Compound  Space group  Case  Theory  Remark  Result
gaseous Al(NEt2)  -  name: (diethylamido)aluminium  G0W0@ωB97X-D3(BJ)//ωB97X-D3(BJ)  -  binding energy of occupied level 1, counted from the highest, with levels of like energy grouped 8.0 eV
hafnium zirconate (HfZrO4)  Pc  yttrium-lanthanum pair (Y_Zr–La_Hf), polar orthorhombic phase, Hf and Zr in alternate (001) planes, charge -1, spin 1/2, about C1 symmetry, nucleus: La with 8 O at 2.22 to 3.07 Å, part of the defect, 4.71 Å from the atom with the most spin  DD-PBE0 on HSE06 geometries  this charge is never the stable one; the defect's images may have set the spin's place  net unpaired spin inside the atomic Voronoi polyhedron 0.010 electrons